Simulation summary

At the r²SCAN level, the (110) surface of MoNi6Si [Fm-3m] shows a surface energy σ of 2.22 J/m2.
According to r²SCAN, MnRhB₂(210) [No. 14] has a work function of 4.88 eV.
At the r²SCAN level, Nb₄WReB₄ [No. 83] shows a shear modulus of 204 GPa and a Young's modulus (Y) of 497 GPa.
At the r²SCAN level, CaLa₂Cu₆ [No. 191] shows a shear modulus of 16 GPa and a Young's modulus (Y) of 46 GPa.
According to G0W0 with spin-orbit coupling, Cd₄ZnBe₃S₈ [No. 81] has a calculated band gap Eg of 3.70 eV.
At the r²SCAN level, RbTi₄GeO₂Te₂ [No. 123] shows a shear modulus of 33 GPa and a Young's modulus (Y) of 86 GPa.
At the r²SCAN level, V_O⁰ in BiW₂O₆ [No. 15] (O-rich growth conditions) shows an E_form of 4.16 eV.
At the HSE level, Nd10SiO4(AsO4)9 [I-4] (remark: 4f levels left out) shows a calculated band gap Eg of 1.11 eV.
According to r²SCAN, the (102) surface of Pt2Zn [I4/mmm] has a work function of 5.04 eV.
According to r²SCAN, MnB₃ [No. 166] has a V/N of 7.9 Å3/atom.
At the phonons alone in PBEsol, at 300 K level, Sc₂Ta₃Ge₄ [No. 62] shows a 300 K mean free path of conduction electrons of 5.6 nm.
According to DD-r2SCANH with spin-orbit coupling, chalcopyrite zinc silicon arsenide has an excess of the smallest direct bandgap over the fundamental bandgap at the DD-r2SCANH level of 0.00 eV.